When the (1 1 0) facet of cubic ZnAu$_2$Sc [Fm$\bar{3}$m, no. 225] (slab thickness = 4.6 Å) is calculated with r²SCAN, the average DOS within approximately ±0.2 eV of the Fermi level is 0.580 states/eV per atom.

When the (0 1 0) facet of monoclinic RuTaTi$_4$ [C2/m, no. 12] (slab thickness = 6.7 Å) is calculated with r²SCAN+D3(BJ)+SOC (remark: doubtful: it includes the strain energy of another functional's geometry), the γ$_{surf}$ is 2.7 J m⁻².

We ran PBEsol on the (1 1 0) facet of tetragonal CrNb$_4$N$_5$ [I4/m, no. 87] (slab thickness = 9.7 Å) and found that its WF is 3.4 eV.

When rhombohedral Al$_5$In$_2$P$_2$As$_5$ [R3m, no. 160] is calculated with HSE06 (remark: doubtful: it includes the strain energy of another functional's geometry), the E$_f$ is -0.6 eV atom⁻¹.

When the (1 0 0) facet of tetragonal SnLaSe [I4/mmm, no. 139] (slab thickness = 6.3 Å) is calculated with r²SCAN, the average nearest-neighbor distance is 2.937 Å, the slab thickness between the outermost nuclei is 4.515 Å and the minimum atomic pair distance r$_{min}$ is 2.868 Å.

We ran PET-OMAD-S (machine-learned potential) on the (1 0 1) facet of tetragonal AgCa$_5$ [P4/mmm, no. 123] (slab thickness = 11.0 Å) and found that its γ$_{surf}$ is 0.5 J m⁻².

When the (100) surface of PdAu4In [C2/m] (17.4 Å film) is calculated with PBEsol, the WF is 5.0 eV.

When trigonal NiSrTeO$_6$ [P312, no. 149] is calculated with SevenNet-0 (machine-learned potential) (remark: without LO-TO splitting), the highest Γ-point phonon frequency is 623 cm-1.

We ran HSE06 on silicon on the gallium site in trigonal Al$_5$GaP$_4$As$_2$ [P3m1, no. 156] (1-in-4 replacement) and found that its theoretical max. energy gap near E$_F$ is 1.874 eV and its theoretical energy gap between occupied and unoccupied states is 0.000 eV.

We ran r²SCAN+rVV10 on iron on the ruthenium site in tetragonal Ga$_2$Ru$_2$YC [P4/mmm, no. 123] (1-in-8 replacement) and found that its average DOS within approximately ±0.4 eV of the Fermi level is 0.433 states/eV per atom.

We ran PBEsol on a neutral selenium monovacancy (4-fold site) in rhombohedral Zr$_4$ScSe$_8$ [R$\bar{3}$m, no. 166] (supercell of 26 atoms) and found that its average DOS within approximately ±0.4 eV of the Fermi level is 0.471 states/eV per atom.

When the (0 0 1) facet of tetragonal lithium alanate [I4$_1$/a, no. 88] (slab thickness = 13.0 Å) is calculated with PBEsol+D3(BJ), the theoretical band-gap energy is 4.0 eV.

When the (0 1 0) facet of monoclinic SnHfSe$_2$Te$_2$ [C2/m, no. 12] (slab thickness = 7.7 Å) is calculated with HSE06 (remark: doubtful: this k-mesh is coarse for a metal), the ionization potential is 5.5 eV.

We ran r²SCAN+SOC on Sr2HfS4 [Pbam] and found that its theoretical E$_g$ (direct) is 1.861 eV.

We ran LDA on tetragonal ordered ScPt$_5$Sb$_{0.5}$As$_{0.5}$ [I4/mmm, no. 139] (remark: doubtful: the average over energy may be far from the value at the Fermi level itself, and can even change the other way) and found that its average DOS within approximately ±0.4 eV of the Fermi level is 0.241 states/eV per atom.

When tetragonal strontium oxyorthosilicate [I4/mcm, no. 140] is calculated with SCAN, the theoretical max. energy gap near E$_F$ is 4.572 eV and the theoretical energy gap between occupied and unoccupied states is 4.572 eV.